DFT results

crystal  space group  case  theory  formation energy [eV/atom]
Ni0.75Fe2.25Ge  Pm-3m, #221  chemically disordered alloy  r2SCAN  -0.08
Eu1 Sn1  Cmcm, #63  -  r2SCAN  -0.81
BeS0.246Se0.754  F-43m, #216  chemically disordered alloy  r2SCAN  -1.00
Cr2Ga0.25Ge0.75C  P6_3/mmc, #194  chemically disordered alloy  r2SCAN  -0.06
SrV0.25Ge0.75O3  Pm-3m  random alloy  r²SCAN+U  -2.64
Li1 Pb1 Rb1 Se2  C2/m, #12  -  r²SCAN+rVV10  -1.06
vanadium monoarsenide  Cmcm, #63  -  r2SCAN  -0.66
Ca5AgO6  C2/m  -  r2SCAN  -2.68
Ca0.25Sr0.75MoO4  I4_1/a, #88  chemically disordered alloy  r2SCAN  -2.76
Mg0.625Ni0.375S  Fm-3m, #225  chemically disordered alloy  r2SCAN  -1.17
Sn0.857Nb0.143Se2  P-3m1, #164  chemically disordered alloy  r²SCAN+rVV10  -0.50
NiAs-type CrSe  P63/mmc  -  r2SCAN  -0.69